DFT results

ScAu2Al in Cmcm
functional: r2SCAN meta-GGA
volume: 18.2 Å³/atom

BaCu in P63/mmc
functional: r²SCAN+rVV10
bulk modulus: 19 GPa

Ba3Hf2TaNbO12 in Cmme, ion: Cu, by: interstitial, directions: 1
functional: HSE06 (on a learned potential's structures, which DFT didn't relax again where its forces were small, with any size correction from that potential's own relaxations, and in HSE06's lattice)
migration barrier for interstitial Cu along the easiest path, by HSE06: 4.02 eV

manganese aluminum (MnAl) in C2/m
functional: r2SCAN meta-GGA
volume: 14.0 Å³/atom

BeSiN2 in P212121
functional: r2SCAN meta-GGA
bulk modulus: 224 GPa

Cu4Mg4PdO9 in C2/m
functional: a learned potential, on a structure that the potential relaxed and DFT didn't
volume by a learned potential, on a structure that it relaxed and DFT didn't: 9.86 Å³ per atom
formation energy by a learned potential, on a structure that it relaxed and DFT didn't: -1.712 eV per atom
energy above rivals by a learned potential, on a structure that it relaxed and DFT didn't: 90 meV per atom

BaPt3O4 in Pm-3n
functional: r2SCAN meta-GGA
formation energy: -1.07 eV/atom

La2CeThN4 in P2/m
functional: r2SCAN meta-GGA
largest atomic moment: 0.62 μB
magnetisation: 0.00 T
size of the spin polarisation at Fermi level: 0.00 %
lead of parallel spins over the best other order: -5 meV per magnetic atom

Pt7AuSb16 in P-1
functional: r²SCAN+rVV10
Young's modulus: 160 GPa

Li2MgAl20 in I4/mmm
functional: r2SCAN meta-GGA
energy above competing phases: 25 meV/atom
states at Fermi level: 0.34 per eV per atom

Ir2HgAl3(0 0 1) in P4/nmm, slab: large
functional: RPBE
adsorption energy of O by RPBE: 2.08 eV
adsorption energy of OOH by RPBE: 4.04 eV
adsorption energy of O less that of OOH by RPBE: -1.96 eV

In3P6N13(02-21) in R3m
functional: r2SCAN meta-GGA
surface energy: 1.88 J/m2

Mg18GeSe13S6 in R-3
functional: r²SCAN+rVV10
shear modulus: 50 GPa
Young's modulus: 121 GPa

NbRuGe in Pnma
functional: r2SCAN meta-GGA
calculated band gap: 0.00 eV

CuAl2PN4(2 1 3) in I-4
functional: r2SCAN meta-GGA
remark: may be polar
surface energy: 2.48 J/m2

thallium(III) selenide (Tl2Se3) in R-3m
functional: r²SCAN+rVV10
density: 8.30 g/cm³
energy above competing phases: 116 meV/atom
cohesive energy: 2.74 eV/atom
states at Fermi level: 0.21 per eV per atom